| formula | system | functional | Wiberg bond order of the Pd–O bond to the ligand | Pd–O(water) Wiberg bond order |
|---|---|---|---|---|
| [Pd(NO3)2(H2O)2]⁰(aq) | square planar, singlet, ligand bound by 2 O; ligand, in any protonation state: nitrate | ωB97M-V/SMD//B3LYP-D4 with no outer waters | 0.35 | 0.33 |